Calculated properties

Task: estimate the TPSS result for rhombohedral Cu₄C₄N₄Se₃S [No. 160] (remark: doubtful: it includes the strain energy of another functional's geometry).
Answer: energy of mixing from CuCNS and CuCNSe in the R3m structure 1.347 meV/atom